[r2SCAN+rVV10] Zn5SeS4 (I-4m2), (101) surface: surface energy = 0.8 J m-2
[r²SCAN] Mg2TaN3 (Cmc21), (100) surface: surface energy = 1.3 J m-2
[r2SCAN+rVV10] ZrTiPd (Amm2), (013) surface: surface energy = 2.0 J m-2
[r²SCAN] Na7Sr8Mn8FeH48 (P1), (1-10) surface (remark: may be polar): surface energy = 0.4 J m-2
[r2SCAN+rVV10] KBaVO4 (Pnma), (101) surface: surface energy = 0.6 J m-2
[r²SCAN] Mg3Au2Hg (P4/mmm), (001) surface: surface energy = 0.8 J m-2
[r²SCAN] Sc5Sn4 (Pnma), (101) surface: surface energy = 1.0 J m-2
[r2SCAN+rVV10] BaAl5 (P6/mmm), (11-22) surface: surface energy = 1.0 J m-2
[r²SCAN] CsNa3Li12Ge4O16 (I4/m), (101) surface: surface energy = 0.8 J m-2
[r2SCAN+rVV10] La3MgBi5 (P63/mcm), (11-20) surface: surface energy = 0.7 J m-2
[r2SCAN+rVV10] Ho2NBr2 (R-3m), (0001) surface: surface energy = 0.1 J m-2
[r2SCAN+rVV10] Li2GeTe3 (Cmc21), (010) surface: surface energy = 0.3 J m-2